Task: estimate the r²SCAN result for calcite-type AlBO3 in R-3c, No. 167.
Answer: ΔEf -3.0 eV per atom

Task: estimate the PBE+U result for Li2FeC2O6 in P21/c, No. 14.
Answer: ΔEf -2.0 eV per atom

Q: What does PBE give for perovskite-type RbNbO3 in Amm2, No. 38?
A: The ΔEf is -2.5 eV per atom.

Task: estimate the PBE result for BC2N in Pmm2, No. 25 (remark: doubtful: it includes the strain energy of another functional's geometry).
Answer: ΔEf -0.2 eV per atom

Task: estimate the AM05 result for Bi2TiScO6 in Amm2, No. 38.
Answer: ΔEf -2.2 eV per atom

Q: What does SevenNet-0 (machine-learned potential) give for WMo2N3 in P-6m2, No. 187?
A: The ΔEf is -0.4 eV per atom.

Task: estimate the PBEsol result for TiSiC2 in P63mc, No. 186 (remark: doubtful: it includes the strain energy of another functional's geometry).
Answer: ΔEf -0.1 eV per atom

Q: What does rev-vdW-DF2 give for Pb2HfTiO6 in P4mm, No. 99 (remark: doubtful: it includes the strain energy of another functional's geometry)?
A: The ΔEf is -2.7 eV per atom.

Task: estimate the PBE result for Pt3Sb2Se2 in I213, No. 199.
Answer: ΔEf -0.3 eV per atom

Q: What does SevenNet-0 (machine-learned potential) give for Fe2PtNi in Pmmm, No. 47?
A: The ΔEf is -0.1 eV per atom.

Task: estimate the MACE-MPA-0+D3(BJ) (machine-learned potential) result for TiSi3O8 in P-6m2, No. 187 (P-6m2 chemical order, 30% hetero-pairs).
Answer: ΔEf -3.0 eV per atom

Task: estimate the MACE-MPA-0 (machine-learned potential) result for GeYSbS4 in I-4m2, No. 119.
Answer: ΔEf -0.8 eV per atom

Task: estimate the PBE result for ScPt2In3 in R3m, No. 160.
Answer: ΔEf -0.7 eV per atom

Q: What does PBEsol+D3 give for MgSnN2 in P3m1, No. 156 (remark: doubtful: it includes the strain energy of another functional's geometry)?
A: The ΔEf is -0.4 eV per atom.

Q: What does revTPSS give for VW3S7Se in P3m1 (remark: doubtful: it includes the strain energy of another functional's geometry)?
A: The ΔEf is -0.8 eV per atom.

Task: estimate the r2SCAN+rVV10 result for Cs4AgInH8 in Cmmm, No. 65 (remark: doubtful: it includes the strain energy of another functional's geometry).
Answer: ΔEf 0.0 eV per atom

Task: estimate the PBEsol result for InBiOTe in P4/nmm.
Answer: ΔEf -0.5 eV per atom

Task: estimate the PBE result for MoCr2Tl12 in Cm, No. 8.
Answer: ΔEf 0.3 eV per atom

Q: What does r2SCAN+rVV10 give for W2Se3Te in P3m1, No. 156 (remark: doubtful: it includes the strain energy of another functional's geometry)?
A: The ΔEf is -0.4 eV per atom.

Task: estimate the PET-MAD-S 1.6 (machine-learned potential) result for TiWN in Cm, No. 8.
Answer: ΔEf -0.9 eV per atom

Task: estimate the PBE+D3(BJ) result for ZnTeCl in P21/m, No. 11 (remark: doubtful: it relaxed to a cell whose proportions differ from the given one's by over 8%).
Answer: ΔEf -0.6 eV per atom

Q: What does MACE-MPA-0 (machine-learned potential) give for CdMg5Te6 in C2, No. 5?
A: The ΔEf is -0.7 eV per atom.

Task: estimate the PBE result for InP.
Answer: ΔEf -0.3 eV per atom
Experiment gives it a formation enthalpy of -88.7 kJ/mol (298 K).

Q: What does PBE give for Li4PdCdIn2 in R3m?
A: The ΔEf is -0.4 eV per atom.